Ba<sub>3</sub>Fe<sub>3</sub>Se<sub>7</sub> (P6<sub>3</sub>mc, No. 186) was studied in r2SCAN+rVV10, where its 11 component of the elastic stiffness tensor in Voigt notation equals 36.8 GPa, its 12 component of the elastic stiffness tensor in Voigt notation equals 23.9 GPa, its 13 component of the elastic stiffness tensor in Voigt notation equals 27.3 GPa, its 33 component of the elastic stiffness tensor in Voigt notation equals 44.9 GPa and its 44 component of the elastic stiffness tensor in Voigt notation equals 13.8 GPa.

ZnGeAsP (R3m, No. 160) was studied in DFT (r2SCAN), where its 11 component of the elastic stiffness tensor in Voigt notation equals 143 GPa, its 12 component of the elastic stiffness tensor in Voigt notation equals 51.3 GPa, its 13 component of the elastic stiffness tensor in Voigt notation equals 26.8 GPa, its 33 component of the elastic stiffness tensor in Voigt notation equals 134 GPa, its 44 component of the elastic stiffness tensor in Voigt notation equals 35.2 GPa and its 14 component of the elastic stiffness tensor in Voigt notation equals -9.7 GPa.

Within r2SCAN+U, MnInVF<sub>6</sub> (C2, No. 5) is found to have a 46 component of the elastic stiffness tensor in Voigt notation of -3.6 GPa.

Ni<sub>2</sub>Mn<sub>3</sub>Sb(PO<sub>4</sub>)<sub>6</sub> (P1, No. 1) was studied in r2SCAN+U, where its 44 component of the elastic stiffness tensor in Voigt notation equals 43.5 GPa, its 55 component of the elastic stiffness tensor in Voigt notation equals 31.1 GPa, its 66 component of the elastic stiffness tensor in Voigt notation equals 50.7 GPa, its 14 component of the elastic stiffness tensor in Voigt notation equals 1.1 GPa, its 15 component of the elastic stiffness tensor in Voigt notation equals -5.6 GPa and its 16 component of the elastic stiffness tensor in Voigt notation equals -10.1 GPa.

Ca2B2O5 (P21/c) was studied in DFT (r2SCAN), where its 46 component of the elastic stiffness tensor in Voigt notation equals 10.6 GPa.

Within DFT (r2SCAN), Nb<sub>2</sub>WFe (P4/mmm, No. 123) is found to have a 11 component of the elastic stiffness tensor in Voigt notation of 319 GPa, a 12 component of the elastic stiffness tensor in Voigt notation of 141 GPa, a 13 component of the elastic stiffness tensor in Voigt notation of 133 GPa, a 33 component of the elastic stiffness tensor in Voigt notation of 323 GPa, a 44 component of the elastic stiffness tensor in Voigt notation of 52.2 GPa and a 66 component of the elastic stiffness tensor in Voigt notation of 42.0 GPa.

Sr2ZnSbAs (P21/m) was studied in r2SCAN+rVV10, where its 44 component of the elastic stiffness tensor in Voigt notation equals 26.6 GPa, its 55 component of the elastic stiffness tensor in Voigt notation equals 9.9 GPa, its 66 component of the elastic stiffness tensor in Voigt notation equals 23.6 GPa, its 15 component of the elastic stiffness tensor in Voigt notation equals 8.7 GPa, its 25 component of the elastic stiffness tensor in Voigt notation equals -1.0 GPa and its 35 component of the elastic stiffness tensor in Voigt notation equals -1.6 GPa.

Cu<sub>6</sub>MnTaS<sub>8</sub> (P-4m2, No. 115) was studied in DFT (r2SCAN), where its 11 component of the elastic stiffness tensor in Voigt notation equals 75.4 GPa, its 12 component of the elastic stiffness tensor in Voigt notation equals 35.5 GPa, its 13 component of the elastic stiffness tensor in Voigt notation equals 18.4 GPa, its 33 component of the elastic stiffness tensor in Voigt notation equals 93.7 GPa, its 44 component of the elastic stiffness tensor in Voigt notation equals 19.6 GPa and its 66 component of the elastic stiffness tensor in Voigt notation equals 36.2 GPa.

Within DFT (r2SCAN), TiNbSn (Cmcm, No. 63) is found to have a 11 component of the elastic stiffness tensor in Voigt notation of 179 GPa, a 12 component of the elastic stiffness tensor in Voigt notation of 104 GPa, a 13 component of the elastic stiffness tensor in Voigt notation of 107 GPa, a 22 component of the elastic stiffness tensor in Voigt notation of 220 GPa, a 23 component of the elastic stiffness tensor in Voigt notation of 78.5 GPa and a 33 component of the elastic stiffness tensor in Voigt notation of 226 GPa.

Within DFT (r2SCAN), BiReO<sub>4</sub> (Cmcm, No. 63) is found to have a 44 component of the elastic stiffness tensor in Voigt notation of 34.3 GPa, a 55 component of the elastic stiffness tensor in Voigt notation of 82.5 GPa and a 66 component of the elastic stiffness tensor in Voigt notation of 60.8 GPa.

Within DFT (r2SCAN), Zr<sub>2</sub>TiNi<sub>4</sub>As<sub>4</sub> (Pm, No. 6) is found to have a 11 component of the elastic stiffness tensor in Voigt notation of 213 GPa, a 12 component of the elastic stiffness tensor in Voigt notation of 99.1 GPa, a 13 component of the elastic stiffness tensor in Voigt notation of 99.9 GPa, a 22 component of the elastic stiffness tensor in Voigt notation of 230 GPa, a 23 component of the elastic stiffness tensor in Voigt notation of 109 GPa and a 33 component of the elastic stiffness tensor in Voigt notation of 255 GPa.

Within DFT (r2SCAN), bismuth titanate niobate (Bi<sub>3</sub>TiNbO<sub>9</sub>) (P2<sub>1</sub>, No. 4) is found to have a 46 component of the elastic stiffness tensor in Voigt notation of 1.9 GPa.

Within DFT (r2SCAN), LaGaAl<sub>3</sub> (I4mm, No. 107) is found to have a 11 component of the elastic stiffness tensor in Voigt notation of 105 GPa, a 12 component of the elastic stiffness tensor in Voigt notation of 58.7 GPa, a 13 component of the elastic stiffness tensor in Voigt notation of 58.8 GPa, a 33 component of the elastic stiffness tensor in Voigt notation of 120 GPa, a 44 component of the elastic stiffness tensor in Voigt notation of 38.3 GPa and a 66 component of the elastic stiffness tensor in Voigt notation of 50.8 GPa.

Within r2SCAN+rVV10, Y<sub>7</sub>FeCl<sub>12</sub> (R-3, No. 148) is found to have a 15 component of the elastic stiffness tensor in Voigt notation of -1.6 GPa.

Within DFT (r2SCAN), LaY<sub>3</sub>Al<sub>8</sub> (R3m, No. 160) is found to have a 11 component of the elastic stiffness tensor in Voigt notation of 157 GPa, a 12 component of the elastic stiffness tensor in Voigt notation of 37.9 GPa, a 13 component of the elastic stiffness tensor in Voigt notation of 45.5 GPa, a 33 component of the elastic stiffness tensor in Voigt notation of 150 GPa, a 44 component of the elastic stiffness tensor in Voigt notation of 65.8 GPa and a 14 component of the elastic stiffness tensor in Voigt notation of 7.5 GPa.

Within DFT (r2SCAN), NbWCr<sub>2</sub> (Fm-3m, No. 225) is found to have a 11 component of the elastic stiffness tensor in Voigt notation of 440 GPa, a 12 component of the elastic stiffness tensor in Voigt notation of 138 GPa and a 44 component of the elastic stiffness tensor in Voigt notation of 66.4 GPa.

C<sub>13</sub>H<sub>11</sub>BrO<sub>2</sub> (P2<sub>1</sub>, No. 4) was studied in r2SCAN+rVV10, where its 11 component of the elastic stiffness tensor in Voigt notation equals 23.2 GPa, its 12 component of the elastic stiffness tensor in Voigt notation equals 6.2 GPa, its 13 component of the elastic stiffness tensor in Voigt notation equals 12.8 GPa, its 22 component of the elastic stiffness tensor in Voigt notation equals 18.6 GPa, its 23 component of the elastic stiffness tensor in Voigt notation equals 6.7 GPa and its 33 component of the elastic stiffness tensor in Voigt notation equals 37.5 GPa.

Within DFT (r2SCAN), NiRhIr (Imm2) is found to have a 44 component of the elastic stiffness tensor in Voigt notation of 174 GPa, a 55 component of the elastic stiffness tensor in Voigt notation of 105 GPa and a 66 component of the elastic stiffness tensor in Voigt notation of 193 GPa.

Within r2SCAN+rVV10, AgTiPS<sub>5</sub> (P-1, No. 2) is found to have a 44 component of the elastic stiffness tensor in Voigt notation of 8.6 GPa, a 55 component of the elastic stiffness tensor in Voigt notation of 12.2 GPa, a 66 component of the elastic stiffness tensor in Voigt notation of 6.1 GPa, a 14 component of the elastic stiffness tensor in Voigt notation of 1.9 GPa, a 15 component of the elastic stiffness tensor in Voigt notation of 0.5 GPa and a 16 component of the elastic stiffness tensor in Voigt notation of 0.2 GPa.

ZnInGaTeS3 (P1) was studied in r2SCAN+rVV10, where its 45 component of the elastic stiffness tensor in Voigt notation equals -2.4 GPa, its 46 component of the elastic stiffness tensor in Voigt notation equals 2.0 GPa and its 56 component of the elastic stiffness tensor in Voigt notation equals 1.5 GPa.

Within DFT (r2SCAN), Sr<sub>2</sub>Ni<sub>9</sub>Ga (Cmmm, No. 65) is found to have a 44 component of the elastic stiffness tensor in Voigt notation of 55.2 GPa, a 55 component of the elastic stiffness tensor in Voigt notation of 75.0 GPa and a 66 component of the elastic stiffness tensor in Voigt notation of 44.8 GPa.

Within r2SCAN+U, alluaudite-type Na<sub>2</sub>Fe<sub>3</sub>(PO<sub>4</sub>)<sub>3</sub> is found to have a 44 component of the elastic stiffness tensor in Voigt notation of 52.7 GPa, a 55 component of the elastic stiffness tensor in Voigt notation of 64.9 GPa, a 66 component of the elastic stiffness tensor in Voigt notation of 10.3 GPa, a 15 component of the elastic stiffness tensor in Voigt notation of 17.6 GPa, a 25 component of the elastic stiffness tensor in Voigt notation of 8.2 GPa and a 35 component of the elastic stiffness tensor in Voigt notation of -4.8 GPa.

palladium diphosphide (PdP<sub>2</sub>) (C2/c, No. 15) was studied in DFT (r2SCAN), where its 44 component of the elastic stiffness tensor in Voigt notation equals 98.0 GPa, its 55 component of the elastic stiffness tensor in Voigt notation equals 101 GPa, its 66 component of the elastic stiffness tensor in Voigt notation equals 42.3 GPa, its 15 component of the elastic stiffness tensor in Voigt notation equals -40.2 GPa, its 25 component of the elastic stiffness tensor in Voigt notation equals -7.2 GPa and its 35 component of the elastic stiffness tensor in Voigt notation equals -63.5 GPa.

Within DFT (r2SCAN), Fe<sub>2</sub>NiAuN (P4/mmm, No. 123) is found to have a 11 component of the elastic stiffness tensor in Voigt notation of 296 GPa, a 12 component of the elastic stiffness tensor in Voigt notation of 121 GPa, a 13 component of the elastic stiffness tensor in Voigt notation of 137 GPa, a 33 component of the elastic stiffness tensor in Voigt notation of 331 GPa, a 44 component of the elastic stiffness tensor in Voigt notation of 75.5 GPa and a 66 component of the elastic stiffness tensor in Voigt notation of 74.3 GPa.

Within r2SCAN+U, MgV<sub>4</sub>O<sub>8</sub>F<sub>4</sub> (P1, No. 1) is found to have a 11 component of the elastic stiffness tensor in Voigt notation of 137 GPa, a 12 component of the elastic stiffness tensor in Voigt notation of 37.3 GPa, a 13 component of the elastic stiffness tensor in Voigt notation of 40.8 GPa, a 22 component of the elastic stiffness tensor in Voigt notation of 100 GPa, a 23 component of the elastic stiffness tensor in Voigt notation of 25.0 GPa and a 33 component of the elastic stiffness tensor in Voigt notation of 111 GPa.

La<sub>2</sub>Mg<sub>2</sub>Al<sub>15</sub> (R-3m, No. 166) was studied in DFT (r2SCAN), where its 11 component of the elastic stiffness tensor in Voigt notation equals 132 GPa, its 12 component of the elastic stiffness tensor in Voigt notation equals 51.5 GPa, its 13 component of the elastic stiffness tensor in Voigt notation equals 46.8 GPa, its 33 component of the elastic stiffness tensor in Voigt notation equals 129 GPa, its 44 component of the elastic stiffness tensor in Voigt notation equals 27.4 GPa and its 14 component of the elastic stiffness tensor in Voigt notation equals -2.1 GPa.

C<sub>22</sub>H<sub>36</sub>MnN<sub>6</sub>O<sub>12</sub> (P-1, No. 2) was studied in r2SCAN+rVV10, where its 11 component of the elastic stiffness tensor in Voigt notation equals 20.6 GPa, its 12 component of the elastic stiffness tensor in Voigt notation equals 11.8 GPa, its 13 component of the elastic stiffness tensor in Voigt notation equals 9.0 GPa, its 22 component of the elastic stiffness tensor in Voigt notation equals 66.3 GPa, its 23 component of the elastic stiffness tensor in Voigt notation equals 9.5 GPa and its 33 component of the elastic stiffness tensor in Voigt notation equals 28.8 GPa.

Y<sub>6</sub>Al<sub>2</sub>N (Fm-3m, No. 225) was studied in DFT (r2SCAN), where its 11 component of the elastic stiffness tensor in Voigt notation equals 112 GPa, its 12 component of the elastic stiffness tensor in Voigt notation equals 39.7 GPa and its 44 component of the elastic stiffness tensor in Voigt notation equals 51.3 GPa.

MnFeSn (Cmcm) was studied in DFT (r2SCAN), where its 44 component of the elastic stiffness tensor in Voigt notation equals 36.0 GPa, its 55 component of the elastic stiffness tensor in Voigt notation equals 51.6 GPa and its 66 component of the elastic stiffness tensor in Voigt notation equals 64.4 GPa.

Within r2SCAN+rVV10, Ca<sub>3</sub>Mg<sub>2</sub>Cu<sub>2</sub>Sb<sub>4</sub> (P-3m1, No. 164) is found to have a 11 component of the elastic stiffness tensor in Voigt notation of 118 GPa, a 12 component of the elastic stiffness tensor in Voigt notation of 38.4 GPa, a 13 component of the elastic stiffness tensor in Voigt notation of 25.3 GPa, a 33 component of the elastic stiffness tensor in Voigt notation of 74.6 GPa, a 44 component of the elastic stiffness tensor in Voigt notation of 33.5 GPa and a 14 component of the elastic stiffness tensor in Voigt notation of 2.7 GPa.

Within DFT (r2SCAN), carlfriesite (CaTe<sub>3</sub>O<sub>8</sub>) is found to have a 44 component of the elastic stiffness tensor in Voigt notation of 47.3 GPa, a 55 component of the elastic stiffness tensor in Voigt notation of 52.6 GPa, a 66 component of the elastic stiffness tensor in Voigt notation of 42.2 GPa, a 15 component of the elastic stiffness tensor in Voigt notation of -20.2 GPa, a 25 component of the elastic stiffness tensor in Voigt notation of 0.6 GPa and a 35 component of the elastic stiffness tensor in Voigt notation of 33.5 GPa.

Within DFT (r2SCAN), Bi2PdZrO6 (C2) is found to have a 46 component of the elastic stiffness tensor in Voigt notation of 10.8 GPa.